First-principles data

| compound | space group | system | functional | remark | result |
|---|---|---|---|---|---|
| GeH2(OH)-SeGeH3 + Br2 reaction in water (Ge–Se bond oxidation, cluster model of GeSe) | - | 3 further explicit waters, etchant at 1 mol/L, multistep oxidation | r2SCAN-D4/SMD//B3LYP-D4 | this method missed its lab check | Gibbs energy of the uncleaved intermediate referenced to infinitely separated reactants at 25 °C -35.8 kJ mol⁻¹; Gibbs free energy of the product complex relative to the separated reactants at 25 °C -92.6 kJ mol⁻¹ |
| bare β-Mo2N(001) | - | ordered monolayer of the thiol C4H10S (R-SH → RS* + ½ H2, R = butyl), 5.54 molecules per nm², 1 per cell | rev-vdW-DF2 | not checked against measurements; r2SCAN+rVV10's magnetism here may be an artefact | bare-surface work function Φ0 4.14 eV |
| amorphous In-Ga-Zn oxide (In:Ga:Zn = 3:2:1) | - | O atom (bonded to 2 In, 1 Ga and 1 Zn at 1.82 to 2.52 Å), defect-free, quenched sample 7 | r2SCAN meta-GGA | such values missed their lab check; a learned potential made the glass | C_Q(¹⁷O) -3.01 MHz; EFG asymmetry parameter η 0.89 |
| amorphous Ga-Zn mixed oxide with a molar Ga-to-Zn ratio of 1:5 | - | Zn atom (bonded to 4 O; 3.82 Å from the defect) at interstitial H (charge +1; as a hydroxyl; nearest metals Zn at 2.3 Å, Zn at 2.3 Å, Zn at 2.5 Å, Zn at 2.6 Å and Zn at 2.6 Å) | LAK on r2SCAN geometries | such values missed their lab check; a learned potential made the glass | C_Q (e²qQ/h) of ⁶⁷Zn 20.5 MHz |
| clean (110)-oriented GaP surface | - | neutral N atom on P's site, 1.25 nm² cell | r2SCAN+rVV10 | - | mean bond distance from N in the top atomic layer to neighbouring host atoms 1.90 Å; avg. N-host bond length (N in atomic layer 2) 2.03 Å; average bond length between N in the third atomic layer and its host neighbors 2.05 Å; fourth-layer mean N–host bond length 2.05 Å; d_avg of the N–host bonds with N in atomic layer 6 2.05 Å |
| short-circuited Ru(0001)/Hf0.5Zr0.5O2(111)/Ru(0001) capacitor with a polar Pca2_1 film | - | 6 cation planes thick, ordered alloy, hcp Ru strained to fit the film, abrupt single-domain model, polarization counted from cubic fluorite, with Mg in place of all the outermost cations and 1 O removed for each outermost cation at its top interface | PBEsol on r2SCAN+rVV10 geometries | not checked against measurements; such voltages were far off in lab checks, mostly with the wrong sign | Vbi at D = 0 (top electron barrier minus bottom) 0.75 V |
| beta-Ga2O3 | C2/m | N on O's site next to a vacancy of O, on the O site with 3 Ga neighbours at a mean 1.91 Å and the O site with 4 Ga neighbours at a mean 2.01 Å, net spin 1 μB at charge 0 and 0 μB at charge -1, in a metastable form at charge -1 | DD-r2SCAN | one charge is never the lowest (negative U); the host also self-traps holes; from an extrapolated curve; such barriers missed their lab check, and real ones can be far lower | ΔEb for hole capture, q = -1 (classical, from potential energy curves along the configuration coordinate) 1.99 eV |
| amorphous Ga-Zn mixed oxide with a molar Ga-to-Zn ratio of 2:1 | - | O atom (bonded to 2 Ga and 1 Zn; 2.94 Å from the defect) at interstitial H (charge -1; as a hydroxyl; nearest metals Ga at 2.4 Å, Zn at 2.5 Å, Ga at 2.7 Å, Zn at 2.8 Å and Ga at 2.9 Å) | HSE06 on r2SCAN geometries | such values missed their lab check; a learned potential made the glass; metals trap two of the electrons; includes a lasting rearrangement of the glass | C_Q(¹⁷O) 5.00 MHz |
| MgZnO2 | Pmc21 | Ir on Mg's site, an ordered alloy | DD-RSH-CAM | - | emission linewidth at 300 K for electron capture by the +2 charge state 0.78 eV |
| amorphous In-Zn mixed oxide with a molar In-to-Zn ratio of 2:1 | - | O atom (neighbours In at 2.04 Å (which has 4 O), In at 2.10 Å (5 O), In at 2.34 Å (5 O), In at 2.47 Å (6 O); 2.39 Å from the defect) at an O vacancy (charge +2; the missing O was bonded to 3 In and 1 Zn; nearest metals In at 2.3 Å, In at 2.3 Å, In at 2.6 Å, Zn at 2.7 Å and In at 3.3 Å), 1 eV broadening, energy scale calibrated to ZnO's measured peak | LAK with a full core hole on r2SCAN geometries | not checked against measurements; a learned potential made the glass; includes a lasting rearrangement of the glass | peak absorption cross section at the oxygen K edge (1st peak out of 3) 1.18 Mb; σ_peak (O K-edge, 2nd of 3 peaks) 0.64 Mb; absolute height of the 3rd of 3 oxygen K-edge absorption peaks 0.48 Mb |
| gaseous MnH(CO) | - | name: carbonylhydridomanganese | binary-encounter-Bethe (BEB) theory on G0W0 levels//ωB97X-D3(BJ) | not checked against measurements | σ_ion (total, electron impact, 50 eV) 7.05 Å²; σ_ion (total, electron impact, 70 eV) 7.58 Å²; σ_ion (total, electron impact, 100 eV) 7.63 Å²; σ_ion (total, electron impact, 200 eV) 6.52 Å²; σ_ion (total, electron impact, 500 eV) 4.15 Å²; σ_ion (total, electron impact, 1000 eV) 2.61 Å² |
| otherwise H-terminated Ge(110) | - | reaction GeCl2(g) → GeCl2* (addition to dangling bonds; the Ge atom bridges the two sites) at two bonded surface atoms (bare Ge and bare Ge), 1.36 nm² cell | HSE06-D3(BJ)//r2SCAN+rVV10 with a ωB97M-V cluster correction | not checked against measurements; one of the step's bonds has already formed | adsorption energy before reaction (negative if bound) -0.82 eV |
| CdSe | P6_3mc | wurtzite structure, in shear on (10-10) along [-12-10], other stresses relaxed | r2SCAN meta-GGA | this method missed its lab check | ideal shear strength τ_max (first peak of true stress vs. strain) 2.27 GPa; ratio of ideal shear strength to shear modulus 0.159 |
| cleavage of SiCl4* into SiCl3* + Cl* on a CoSi2(111) slab terminated by Si and pre-covered by 3.6 CO per nm² | - | 1.12 nm² cell | harmonic transition-state theory on rev-vdW-DF2 | this method missed its lab check on clean surfaces' barriers; may be too fast, as any rise to the separated fragments isn't counted | decadic logarithm of the forward rate coefficient in s⁻¹ at 200 °C -0.5; decadic logarithm of the forward rate coefficient in s⁻¹ at 300 °C 1.8; decadic logarithm of the forward rate coefficient in s⁻¹ at 400 °C 3.4; log10(sr) at 300 °C, with sr the reactive sticking coefficient without blocking by the layer -10.3 |
| amorphous HfO2 sandwiched between TaN(001) electrodes with 4.8 additional O atoms/nm² | - | O atom (bonded to 1 Si at 1.64 Å and 2 Hf at 2.08 to 2.20 Å; bonded to the added Si; 4.3 Å into the amorphous HfO2 from the electrode's outer plane) at Si on Hf's site (3.0 Å into the amorphous HfO2 from the electrode's outer plane) in a stack | LAK ΔSCF on r2SCAN geometries | atoms' shifts narrowly missed their lab check; one small model of the interface; the stack has a lower, rebuilt form; includes a wider rearrangement of the stack | O 1s core-level shift (CLS) referenced to the same atom in the defect-free cell 1.10 eV |
| amorphous 1:3:6 indium-gallium-zinc oxide | - | O atom (bonded to 3 Zn; 3.06 Å from the defect) at an O vacancy (charge +2; the missing O was bonded to 1 In and 3 Zn; nearest metals Zn at 2.0 Å, Zn at 2.0 Å, In at 2.4 Å, Zn at 2.5 Å and Zn at 2.9 Å) | LAK on r2SCAN geometries | such values missed their lab check; a learned potential made the glass | C_Q(¹⁷O) 3.44 MHz |
| clean θ-phase TaN(0001) surface with tantalum termination | - | etch step CH3F(g) → CH3 (on 3 Ta) + F (on 3 Ta) (CH3F breaking its C-F bond), 0.89 nm² cell | r2SCAN+rVV10 | its electronic state is in doubt; the surface is metastable, as it has a lower form | ΔZPE of adsorption before reaction 0.03 eV; reaction ZPE change, ΔZPE_rxn (product minus separated reactants) -0.08 eV |
| reaction Ru(cyclo[CCHCHCHCH])(Cp)* → Ru(Cp)* + cyclo[CCHCHCHCH]* on Al/Ru-terminated RuAl(110) | - | - | harmonic transition-state theory on RPBE//rev-vdW-DF2 | the barrier may be too low, as DFT didn't follow the whole path | log10 of the backward rate constant in site⁻¹ s⁻¹ at 300 °C and unit coverages 5.8 |
| free-standing Hf0.5Zr0.5O2 slab (parent phase: monoclinic P21/c, orientation: (-111), cation layers: 6) | - | Hf and Zr in alternate planes, bare, doped with 2 Sc for Hf and 1 O vacancy per 44 Å² cell, dopants in the outermost cation layer | r2SCAN+rVV10 | not checked against measurements; the k-mesh can miss a band edge | ionization energy (IE) on the side nearer the dopant atoms 6.00 eV; far-side ionization potential (IP) 6.84 eV; dopant-side electron affinity 2.06 eV; χ (surface far from the dopants) 2.90 eV; theoretical bandgap (counting any surface states) 3.94 eV |
| amorphous 2:1:2 indium-gallium-zinc oxide | - | O atom (neighbours Zn at 1.95 Å (which has 4 O), Zn at 2.00 Å (4 O), Zn at 2.05 Å (5 O), In at 2.34 Å (5 O); 2.66 Å from the defect) at an O vacancy holding one H (charge -1; as H on metal; the missing O was bonded to 1 In, 1 Ga and 1 Zn; nearest metals Ga at 1.8 Å, Zn at 1.9 Å, Zn at 2.5 Å, In at 2.7 Å and Ga at 3.6 Å) | r2SCAN meta-GGA | such values missed their lab check; a learned potential made the glass; it may ionize in a larger cell; metals trap two of the electrons, and in HSE06 such forms are almost never as stable as charge +1 | C_Q(¹⁷O) -3.02 MHz; EFG asymmetry parameter η 0.62 |
| amorphous InGaZnO4 (cooled at 3 K/ps) | - | In atom (neighbours O at 2.05, 2.12, 2.18, 2.19 and 2.22 Å; nearest metal Zn at 3.06 Å; 4.6 Å from the defect) at an O vacancy with one H 2.5 Å away (charge 0; as H on metal; the missing O was bonded to 3 In; the metals nearest to the vacant site are In at 2.1 Å, In at 2.1 Å, In at 2.2 Å, Zn at 2.9 Å and Ga at 3.5 Å) | LAK on r2SCAN geometries | not checked against measurements; a learned potential made the glass; it may ionize in a larger cell; the isotropic part lacks core polarization; this form is never the stable one in HSE06 | isotropic part of the ¹¹⁵In hyperfine tensor 145 MHz; ¹¹⁵In hyperfine coupling tensor principal component (smallest in magnitude) 141 MHz; second-strongest principal hyperfine coupling to the indium-115 nucleus 142 MHz; A_max(¹¹⁵In) (hyperfine principal value of largest magnitude) 154 MHz |
| free-standing (100) slab of nonpolar orthorhombic (Pbcn) ZrO2 with 6 cation layers | - | indexed on a 5.0 × 5.6 × 5.2 Å cell, with 1 × (O replaced by 2 F) on each face per 29 Å² cell | r2SCAN+rVV10 | not checked against measurements | bulk energy difference ΔE, parent phase minus monoclinic (P21/c) phase 142.5 meV per cation |
| InAs (space group F-43m) doped with 5.6×10²⁰ cm⁻³ Ti occupying 3.12% of the In sublattice | - | periodic array of neutral dopants, at the undoped r2SCAN+rVV10 lattice, site symmetry -42m, no spin-orbit coupling | LAK on r2SCAN geometries | not checked against measurements; another form is close in energy, and other methods may prefer it | theoretical mean position of the majority-spin Ti d level in the band gap with respect to the valence band top 0.49 eV; theoretical bottom of the majority-spin Ti d level in the gap, above the valence band edge 0.47 eV; theoretical maximum energy of the majority-spin Ti d-derived gap states above the VBM 0.54 eV; majority-spin in-gap Ti d level occupation 100 %; Ti contribution to the Ti d level within the band gap, majority-spin channel 77 % |
| amorphous 5:1:6 indium-gallium-zinc oxide | - | O atom (bonded to 2 In and 2 Zn at 2.02 to 2.30 Å), defect-free, quenched sample 5 | HSE06 on r2SCAN geometries | such values missed their lab check; a learned potential made the glass | C_Q(¹⁷O) -2.83 MHz |